Simulation summary

According to DFT-PBEsol, Ru2Co2NiSi10 (space group C2/m) has a lowest optical phonon at the zone centre (negative if imaginary) of 104.0 cm⁻¹.